crystal	method	remark	result
molybdenum atom replacing sulfur in a free-standing 2H-WS₂ monolayer	r2SCAN+rVV10	a lower bound, as the guest's own compounds aren't counted; not checked against measurements	ΔEf, neutral charge state, W-rich, Mo supplied by bcc Mo 4.28 eV; ΔEf, neutral charge state, S-rich, Mo supplied by bcc Mo 5.56 eV
Nb on Mo's site beside N on S's site in free-standing monolayer 2H-MoS2	rev-vdW-DF2	a lower bound, as the guest's own compounds aren't counted; not checked against measurements	defect formation energy (DFE) for charge state 0 (Mo-rich, Nb source: bcc Nb, N source: N₂ gas) -0.19 eV; defect formation energy (DFE) for charge state 0 (S-rich, Nb source: bcc Nb, N source: N₂ gas) -1.53 eV
V on Se (substitutional) in a freestanding 2H-WSe₂ monolayer	r2SCAN+rVV10	not checked against measurements	formation energy when neutral (from bcc V and solid Se) 3.91 eV